Compound; Symmetry; Theory; Remark; Enthalpy of mixing ΔH_mix from the C2/m end members HgIn₂PbCl₄ and HgIn₂PbI₄ [meV per atom]
monoclinic HgIn₂PbI₃Cl; #8; DFT-LDA; doubtful: it includes the strain energy of another functional's geometry; -16.46